Compound	Symmetry	System	Method	Result
TmCuSn	P63/mmc	-	r²SCAN	5d-projected local density of states at the Fermi level per eV per thulium atom 0.53; 3d-projected local density of states at the Fermi level per eV per copper atom 0.088; 5s-projected local density of states at the Fermi level per eV per tin atom 0.009; 5p-projected local density of states at the Fermi level per eV per tin atom 0.16
CaIrIn4	Cmcm	193Ir Mössbauer parameters	r²SCAN	Ir Mössbauer isomer shift with respect to iridium metal -0.04 mm/s
Ba3Zn6Si4TeO20	C2/m	-	r²SCAN	elastic constant C11 148 GPa; elastic constant C12 77.6 GPa; elastic constant C13 76.1 GPa; elastic constant C22 176 GPa; elastic constant C23 93.5 GPa; elastic constant C33 180 GPa
Y3ReO7	C2221	-	r²SCAN	effective electron mass in the a direction 1.5 m₀; b-axis electron effective mass 18 m₀